With HSE06 ΔSCF on r2SCAN+rVV10 geometries, we obtain for a Cl atom (in ClCrO2; bonded to Cr) of the adsorbed product of the step O-H* + CrO2Cl2 → O-CrO2Cl* + HCl on α-cristobalite SiO2(101) surface with 4.9 single silanol groups per nm² (adsorbed at an areal density of 0.61/nm²) (remark: not checked against measurements; the product may have lower forms; less sure, as electrons probably drifted into a level that the hole pulls down) a core-level Cl 2p3/2 binding-energy shift (relative to Cl bonded to Cr in gaseous CrO2Cl2) of -0.56 eV.